Calculated properties

Within r2SCAN, HfTi2Al2 (P4/mbm) is found to have a calculated band gap of 0.00 eV. Within r2SCAN, FrLa3F10 (Fm-3m) is found to have a ΔE(VB1–VB2) of 0.00 eV. Within r2SCAN, La3GdCu2O8 (P4mm) is found to have a distance between the nearest copper and oxygen atoms of 1.98 Å, a distance between the nearest gadolinium and oxygen atoms of 2.30 Å and a distance between the nearest lanthanum and oxygen atoms of 2.36 Å. Within r2SCAN, Ti2Pd2AlSb (I-42d) is found to have a bulk modulus K of 131 GPa.